{"compound": "La4InGe", "space_group": "P21/m, No. 11", "system": "neutral La vacancy (next to 2 Ge and 1 In), 24-site supercell", "method": "vdW-DF2", "density of states within about 0.4 eV of the Fermi level [states/eV per atom]": 1.183}
{"compound": "Mg2Cd3S3Se2(100) slab", "space_group": "Imm2, No. 44", "system": "8.3-Å-thick slab", "method": "DFT-HSE06", "mean distance to the nearest neighbour [Å]": 2.480, "distance between the film's outermost nuclei [Å]": 7.026, "shortest distance between two atoms [Å]": 2.390}
{"compound": "Pb7Se2Te5", "space_group": "P-1, No. 2", "system": "Bi-for-Pb substitution (site 1 of 4), 1 out of 14", "method": "PET-OMat-S (machine-learned potential)", "substitution energy [eV]": 0.73}
{"compound": "cubic Laves phase ZrCo2", "system": "Ta-for-Zr substitution, 1 out of 8", "method": "DFT-r2SCAN", "density of states within about 0.4 eV of the Fermi level [states/eV per atom]": 1.218}
{"compound": "InGeI3", "space_group": "Cmcm, No. 63", "method": "MACE-MPA-0 (machine-learned potential)", "lowest optical phonon at the zone centre (negative if imaginary) [cm⁻¹]": -37.06}
{"compound": "CsCrSe2(11-20) slab", "space_group": "R-3m, No. 166", "system": "7.7-Å-thick slab", "method": "DFT-r2SCAN", "ionization energy [eV]": 3.29}
{"compound": "Cs2CuAuBr6", "space_group": "I4/mmm, No. 139", "system": "Rb-for-Cs substitution, 1 out of 8", "method": "DFT-r2SCAN", "lattice constant a [Å]": 7.658, "lattice constant c [Å]": 11.29, "mean distance from the doped site to its 12 nearest neighbours [Å]": 3.862, "change in volume per atom [%]": -0.579}
{"compound": "MgV2O4", "space_group": "I41/amd, No. 141", "system": "Sn-for-vanadium substitution, 1 out of 8", "method": "DFT-HSE06", "remark": "not the ground state", "net spin moment of the cell [μB]": 15, "largest spin moment on one atom [μB]": 2.096}
{"compound": "FePd8Ni2", "space_group": "C2/m", "method": "EAM (force field)", "shear modulus (Hill average) [GPa]": 52.27, "Young's modulus (Hill average) [GPa]": 143.4, "highest zone-centre vibration of the computed cell [cm⁻¹]": 217.5, "Poisson's ratio (Hill average)": 0.372, "longitudinal speed of sound in a polycrystal [km/s]": 4.807, "transverse speed of sound in a polycrystal [km/s]": 2.170}
{"compound": "CuCoS2", "system": "(11-20) film, about 12 Å thick (on the ordered crystal's own axes), with Ni for the outermost Co", "method": "DFT-PBEsol", "work function [eV]": 5.39}
{"compound": "MoSSe", "space_group": "R3m, No. 160", "system": "nanosheet, number of layers: 2", "method": "HSE06+D3", "cleavage energy [J/m²]": 0.36}
{"compound": "ZrNi2Zn3", "space_group": "P6/mmm, No. 191", "system": "neutral antisite Zr on the Zn sublattice, 36-site supercell", "method": "DFT-PBEsol", "density of states within about 0.4 eV of the Fermi level [states/eV per atom]": 0.562}
{"compound": "MgSc2Br6", "space_group": "C2/m, No. 12", "system": "nanosheet, 1L nanosheet", "method": "optB88-vdW", "density of states within about 0.2 eV of the Fermi level [states/eV per atom]": 0.660}
{"compound": "Cs2GeI4", "space_group": "I4/mmm", "system": "(100) surface, 11.6 Å film", "method": "HSEsol", "calculated smallest direct gap [eV]": 1.579}
{"compound": "Fe2Co3(0001) slab", "space_group": "R-3m, No. 166", "system": "4.0-Å-thick slab", "method": "DFT-r2SCAN", "density of states within about 0.2 eV of the Fermi level [states/eV per atom]": 0.681, "spin polarisation near the Fermi level [%]": -62.63, "largest spin moment on one atom [μB]": 3.021, "orbital moment of the most magnetic element [μB]": 0.051}
{"compound": "BaCoS2O8", "space_group": "C2/m, No. 12", "method": "PBEsol+DMFT", "largest lasting moment of a d shell in the paramagnet [μB]": 2.874, "largest instantaneous moment of a d shell [μB]": 2.897}
{"compound": "SrBi2Al2O7", "space_group": "R32, No. 155", "system": "Ge-for-Al substitution, 1 out of 8", "method": "DFT-r2SCAN", "remark": "doubtful", "net spin moment of the cell [μB]": 0.500, "largest spin moment on one atom [μB]": 0.011}
{"compound": "Ag15In4Sn", "space_group": "P4/mmm, No. 123", "system": "neutral In vacancy (site 1 of 2), 40 atoms per supercell, pure elements as reference", "method": "DFT-PBEsol", "formation energy [eV]": 1.05}
{"compound": "Y4Au3Zn", "space_group": "P4/mmm, No. 123", "system": "Ni-for-Zn substitution, 1 out of 4", "method": "DFT-HSE06", "density of states within about 0.4 eV of the Fermi level [states/eV per atom]": 0.477}
{"compound": "Au6Ag15Zn10Ni2", "space_group": "P1", "system": "far pair", "method": "r2SCAN+rVV10", "remark": "doubtful: it includes the strain energy of another functional's geometry", "interaction energy of the pair (negative for attraction) [eV]": 0.063}
{"compound": "tetragonal VIr", "system": "Mo-for-vanadium substitution, 1 out of 16", "method": "TM", "density of states within about 0.4 eV of the Fermi level [states/eV per atom]": 1.006}
{"compound": "Ti2TaGe2", "space_group": "P4/mbm", "method": "DFT-PBEsol", "lowest optical phonon at the zone centre (negative if imaginary) [cm⁻¹]": 85.33}
{"compound": "hexagonal InGaO3", "space_group": "P63/mmc, No. 194", "system": "Bi-for-In substitution, 1 out of 6", "method": "TPSS", "calculated widest gap near the Fermi level [eV]": 1.577, "calculated gap between filled and empty levels [eV]": 1.577, "measured": "undoped InGaO3 (β-Ga2O3 type, C2/m): band gap 3.3 eV (approximate)"}
{"compound": "Rh2NiIn3(10-10) slab", "space_group": "P-3m1, No. 164", "system": "3.9-Å-thick slab", "method": "DFT-HSE06", "calculated band gap [eV]": 0.00}